DFT results

When the reaction O-H* + SiH2I2 → O-SiHI2* + H2 (first ligand exchange) on a-SiO$_{2}$ slab with a surface OH concentration of 4.1 per nm² (1.45 nm² cell) is calculated with HSE06-D3(BJ)//r2SCAN+rVV10 with a CCSD(T) cluster correction (remark: r2SCAN+rVV10 missed its lab check on barriers; a lower path may exist; one patch of a glass that a learned potential made), the activation barrier (from the adsorbed state) is 1.67 eV, the transition-state energy (relative to the separated reactants) is 0.77 eV, the reverse barrier (from the adsorbed products) is 2.18 eV and the overall barrier (largest rise from any state to a later one, desorption included) is 1.67 eV.